Simulation summary

crystal  case  functional  remark  work function shift ΔΦ on coating [eV]
bare Pt(111)  ordered monolayer of the carboxylic acid C9H18O2 (R-COOH → RCOO* + ½ H2, R = octyl), 3.75 molecules per nm², 1 per cell  r²SCAN+rVV10 on rev-vdW-DF2 geometries  this kind of calculation missed its lab check; such changes were mostly too negative  -1.83
clean gold (111) surface  ordered monolayer of the alkyne C8H6 (R-C≡CH → RCC* + ½ H2, R = phenyl), areal density 4.58 nm⁻², 2-molecule supercell  rev-vdW-DF2  this kind of calculation missed its lab check; such changes were mostly too negative; without the herringbone reconstruction  -2.05